With r²SCAN+rVV10, we obtain for the band of the bend of OH bonded to Si (mixed with the Si-O stretch of OH bonded to Si; motion of the slab's own bonds; the 3rd highest in wavenumber of 3 such; one mode per cell) at the reacting site after the step O-Ru(C5H5)(CO)2* + H2O → O-Ru(OH)(CO)2* + CpH (earlier: RuCpEt(CO)2 binds at O-H and loses Et as C2H6) on hydroxylated α-cristobalite SiO₂(101) (single silanols, 4.9 OH/nm²) (1.6 nm² cell) (remark: such values missed their lab check in r2SCAN+rVV10; the product may have lower forms) a harmonic wavenumber of 979 cm-1.
Calculations on the band of the in-plane vibration of H bonded to three Rh (the higher in wavenumber of 2 such; one mode per cell) at the reacting site before the step Et* + H* → C2H6 (earlier: C2H6 dissociates at a bond to H) on bare Rh(111) (1.0 nm² cell) with rev-vdW-DF2 (remark: such values missed their lab check in r2SCAN+rVV10) yield a harmonic wavenumber of 814 cm-1.